DFT results

Q: What does r²SCAN give for MgSn4 (P21/c)?
A: The imaginary part of the interband dielectric function at 0.5 eV is 96, the imaginary part of the interband dielectric function at 0.75 eV is 88, the imaginary part of the interband dielectric function at 1 eV is 49, the imaginary part of the interband dielectric function at 1.25 eV is 34, the imaginary part of the interband dielectric function at 1.5 eV is 28 and the imaginary part of the interband dielectric function at 2 eV is 27.

Task: estimate the r²SCAN result for the 119Sn Mössbauer spectrum of Ba5Sn2 (Ibam, No. 72).
Answer: Sn Mössbauer isomer shift with respect to CaSnO3 or SnO2 1.90 mm/s, quadrupolar splitting for Sn 0.24 mm/s, tin electric field gradient (Vzz) -2.94 ×10²¹ V/m² and asymmetry parameter of the electric field gradient at Sn 0.02

Q: What does r²SCAN give for La6CuAg (I4/mmm, No. 139)?
A: The mean net atomic charge of La from Bader analysis is 0.45 e, the mean net atomic charge of Cu from Bader analysis is -1.31 e and the mean net atomic charge of Ag from Bader analysis is -1.42 e.

Q: What does r²SCAN give for Ba3Mg4Au4 (I-43m, No. 217)?
A: The minimum magnesium–gold bond distance d_min is 2.70 Å and the minimum barium–gold bond distance d_min is 3.50 Å.

Q: What does r²SCAN give for Ca3Al2Ge2 (C2/m, No. 12)?
A: The volume per atom is 25.1 Å3/atom.

Task: estimate the r2SCAN+U result for La3MoO6 (R-3, No. 148).
Answer: mean net atomic charge of La from Bader analysis 2.11 e, mean net atomic charge of Mo from Bader analysis 1.92 e and mean net atomic charge of O from Bader analysis -1.37 e

Task: estimate the r2SCAN+rVV10 result for Cs2LiScBr6 (R-3m, No. 166).
Answer: hole effective mass mh* in the (001) plane 2.0 m₀ and m*h,∥c 4.7 m₀

Task: estimate the r2SCAN+U+rVV10 result for CsVCl3 (P63/mmc).
Answer: average on-site plus induced spin moment μs per V 3 μ_B

Task: estimate the r²SCAN result for Zr2NH2 (P-3m1).
Answer: volume per atom 10.2 Å3/atom

Q: What does r2SCAN+U give for MgMnP2O7 (C2, No. 5)?
A: The shear modulus G is 59.0 GPa, the E is 153 GPa, the transverse contraction ratio is 0.30, the mass per unit volume is 3.47 g/cc, the bulk modulus B is 124 GPa and the universal anisotropy index A^U is 0.98.

Q: What does r2SCAN+rVV10 give for CaSn3Te4 (Cmmm, No. 65)?
A: The DOS at EF with SOC is 0.001 per eV per atom.

Task: estimate the r²SCAN result for SrCaNi2As2 (P-3m1, No. 164).
Answer: arsenic electric field gradient (Vzz) -0.41 ×10²¹ V/m², asymmetry parameter of the electric field gradient at As 0.00, As quadrupolar coupling constant CQ (absolute value) 3.11 MHz and highest zero-field quadrupole resonance frequency of the As nuclei 1.55 MHz

Q: What does r²SCAN give for PbFeIO6 (P312)?
A: The Weiss temperature is -51 K.

Task: estimate the r²SCAN result for SrCoCuGe2 (I-4m2, No. 119).
Answer: Drude plasma frequency 2.72 eV, square root of the mean-square Fermi velocity 3.23 ×10⁵ m/s, product of electrical resistivity ρ and carrier mean free path λ 24.1 ×10⁻¹⁶ Ω m², lowest free-carrier plasma energy 2.69 eV, largest principal value of ωp 2.78 eV and ρλ product along the best axis 23.7 ×10⁻¹⁶ Ω m²

Q: What does r2SCAN+rVV10 give for K2TeI2Cl4 (I4/m, No. 87)?
A: The potassium electric field gradient (Vzz) is -0.91 ×10²¹ V/m², the asymmetry parameter of the electric field gradient at K is 0.00, the K quadrupolar coupling constant CQ (absolute value) is 1.33 MHz, the highest zero-field quadrupole resonance frequency of the K nuclei is 0.664 MHz, the tellurium electric field gradient (Vzz) is -22.2 ×10²¹ V/m² and the asymmetry parameter of the electric field gradient at Te is 0.00.

Task: estimate the r²SCAN result for Y2RhCu3Ge4 (P-4m2, No. 115).
Answer: volume per atom 17.0 Å3/atom

Q: What does r²SCAN give for the 119Sn Mössbauer spectrum of BaMgPdSn2 (I-4m2, No. 119)?
A: The Sn Mössbauer isomer shift with respect to CaSnO3 or SnO2 is 1.95 mm/s, the quadrupolar splitting for Sn is 1.15 mm/s, the tin electric field gradient (Vzz) is -12.7 ×10²¹ V/m² and the asymmetry parameter of the electric field gradient at Sn is 0.74.

Q: What does r²SCAN give for La3CS2 (Fddd)?
A: The shear modulus G is 49.7 GPa, the E is 125 GPa, the transverse contraction ratio is 0.26, the mass per unit volume is 5.62 g/cc, the bulk modulus B is 87.3 GPa and the universal anisotropy index A^U is 0.60.

Task: estimate the r²SCAN result for LaPdPt2Si2 (P-3m1, No. 164).
Answer: imaginary part of the interband dielectric function at 0.5 eV 32, imaginary part of the interband dielectric function at 0.75 eV 43, imaginary part of the interband dielectric function at 1 eV 27, imaginary part of the interband dielectric function at 1.25 eV 18, imaginary part of the interband dielectric function at 1.5 eV 16 and imaginary part of the interband dielectric function at 2 eV 11

Q: What does r²SCAN give for Rb2ZrSi2O7 (P2_1/m, No. 11)?
A: The minimum silicon–oxygen bond distance d_min is 1.61 Å, the minimum zirconium–oxygen bond distance d_min is 2.08 Å and the minimum rubidium–oxygen bond distance d_min is 2.91 Å.

Task: estimate the r²SCAN result for Ni3Zn2In (P4/mmm, No. 123).
Answer: zinc electric field gradient (Vzz) 0.47 ×10²¹ V/m², asymmetry parameter of the electric field gradient at Zn 0.00, Zn quadrupolar coupling constant CQ (absolute value) 1.39 MHz, highest zero-field quadrupole resonance frequency of the Zn nuclei 0.416 MHz, indium electric field gradient (Vzz) -4.44 ×10²¹ V/m² and asymmetry parameter of the electric field gradient at In 0.00

Q: What does r²SCAN give for Sr2RhPt3Ge4 (P-4m2, No. 115)?
A: The Js is 0.017 T and the spin polarization at the Fermi level is 12 %.

Task: estimate the r2SCAN+U result for MgTaMoO6 (P4_2nm, No. 102).
Answer: Bader volume averaged over Mg sites 4.7 Å³, Bader volume averaged over Ta sites 9.0 Å³, Bader volume averaged over Mo sites 9.4 Å³ and Bader volume averaged over O sites 13.0 Å³

Q: What does r²SCAN give for MnRh4CuIn2 (P4/mmm, No. 123)?
A: The occupation n_3d per Mn atom is 5.4, the band center ε_3d − EF of occupied Mn states is -2.84 eV, the occupation n_4d per Rh atom is 8.5, the band center ε_4d − EF of occupied Rh states is -2.14 eV, the occupation n_3d per Cu atom is 9.7 and the band center ε_3d − EF of occupied Cu states is -2.16 eV.